In-Ga-Zn oxide (amorphous, 2:1:3 metal atomic ratio), Zn atom (bonded to 5 O at 1.94 to 2.25 Å), defect-free, quenched sample 2
functional: DFT-r2SCAN
remark: such values missed their lab check; a learned potential made the glass
zinc-67 quadrupolar coupling C_Q: -25.3 MHz
EFG asymmetry parameter η: 0.61

InGaZnO<sub>4</sub> (amorphous, low density, 4.75 g/cm³), Zn atom (bonded to 4 O at 1.94 to 2.04 Å), defect-free, quenched sample 3
functional: DFT-r2SCAN
remark: such values missed their lab check; a learned potential made the glass; the sign means little, as η is near 1
zinc-67 quadrupolar coupling C_Q: 19.9 MHz
EFG asymmetry parameter η: 0.94